Calculated properties

| Crystal | Symmetry | Method | Remark | Result | observed |
|---|---|---|---|---|---|
| PdPtI8 | Pmmm, No. 47 | rev-vdW-DF2 | - | net magnetic moment 0.00 μB per atom | - |
| AuSe2Cl | Cmcm, No. 63 | r²SCAN+rVV10 | - | net magnetic moment 0.00 μB per atom | - |
| Cr2(CN2)3 | R-3c, No. 167 | time-dependent r²SCAN | - | main peak of electron energy loss by TDDFT 24.9 eV | - |
| CeRu2Ga2B | P4/mmm, No. 123 | r2SCAN meta-GGA | - | density 8.42 g/cm³; energy above competing phases -60 meV/atom; cohesive energy 5.40 eV/atom; states at Fermi level 0.38 per eV per atom | - |
| Al6PbSi4 | R-3c | r2SCAN meta-GGA | - | density 3.98 g/cm³; energy above competing phases 325 meV/atom; cohesive energy 3.59 eV/atom; states at Fermi level 0.41 per eV per atom | - |
| Hg8Nb8O25Se3 | P-4 | r2SCAN meta-GGA | - | formation energy -1.98 eV per atom | - |
| MgNbC2O5 | C2/m, No. 12 | r2SCAN meta-GGA | - | electronic permittivity 3.56 | - |
| NbFeB | P-62m, No. 189 | GGA-PBEsol | the magnetic order is undecided | largest atomic moment 0.74 μB; magnetisation 0.02 T; size of the spin polarisation at Fermi level 6 %; lead of parallel spins over the best other order -1 meV per magnetic atom | - |
| Sc3CrC4 | Immm, No. 71 | GGA-PBEsol | - | density 4.38 g/cm³; states at Fermi level 0.24 per eV per atom | - |
| ZnO | - | r²SCAN, averaged at 300 K | - | mean hole mass 1.87 mₑ | hole mass 0.59 m_e (wurtzite) |
| Heusler LuPd2In | Fm-3m | r2SCAN meta-GGA | - | share of sunlight that a flat surface absorbs 32 %; plasmonic quality −ε1/ε2 at 633 nm 1.63; reflectance at 633 nm 74 %; transmittance of daylight through a film 10 nm thick 56 % | - |
| Rb3As2Cl9 | P-3m1, No. 164 | r²SCAN+rVV10 | - | calculated band gap 2.52 eV | - |
| AcTe3 | Cmcm, No. 63 | r²SCAN+rVV10, from the optical spectrum | - | plasma energy of the free electrons 5.71 eV | - |
| Sr3Ca2SnS6 | C2/m, No. 12 | r2SCAN meta-GGA | - | calculated band gap 2.25 eV | - |
| ReGe | P213, No. 198 | the learned potential PET-MAD, at its own relaxed structure and not DFT's | - | volume in a learned potential, at its own relaxed structure 14.84 Å³ per atom; formation energy in a learned potential, at its own relaxed structures 0.161 eV per atom; energy above rivals in a learned potential, at its own relaxed structures 161 meV per atom | - |
| TaMo | P4/nmm, No. 129 | r2SCAN meta-GGA | - | net magnetic moment 0.00 μB per atom | - |